Simulation summary

crystal  space group  system  functional  remark  result
L12 PtNi3  Pm-3m  spins ferromagnetic  DFT (PBEsol)  -  ΔHf -0.06 eV atom⁻¹
DyRbO2  No. 166  -  r2SCAN meta-GGA  -  ΔHf -2.88 eV atom⁻¹
InNaO  Pmmm  at 2.5 GPa  DFT-LDA  -  near-Fermi-level density of states (DOS, window half-width ≈ 0.4 eV) 0.229 states/eV per atom
CoRu5Ta2  No. 123  -  PET-OMat-S (machine-learned potential)  without LO-TO splitting  top zone-centre optical mode 202 cm^-1
Y6UO12  R-3  -  r2SCAN meta-GGA  -  computed Eg (direct) 2.189 eV
Al4CuRh  No. 12  -  PET-OMat-S (machine-learned potential)  -  ΔHf -0.42 eV atom⁻¹
wakefieldite (yttrium orthovanadate)  -  -  mBJ  -  conduction-band effective mass 1.57 m₀
CuAuPt4Co2  No. 99  -3% (110) biaxial strain  EAM (force field)  -  E_strained − E_unstrained 15.86 meV atom⁻¹; mean biaxial stress (tension positive) -6.454 GPa
C16H11ClO  P1  +0.5% biaxial strain in the (001) plane  CAM-B3LYP  -  computed Eg (direct) 5.791 eV
Al4NPAs2  No. 156  -  GFN1-xTB (tight binding)  -  G_VRH 27.06 GPa; Hill Young's modulus EH 72.18 GPa; elastic stiffness constant C11 114.5 GPa; elastic stiffness constant C12 58.92 GPa; elastic stiffness constant C13 43.05 GPa; elastic stiffness constant C33 132.6 GPa
Sr2Ag2Bi2Se3S3  Pm  -  DFT (PBEsol)  -  ΔHf -0.86 eV atom⁻¹
Al2GaBP4  No. 44  -  N12  -  near-Fermi-level density of states (DOS, window half-width ≈ 0.2 eV) 0.240 states/eV per atom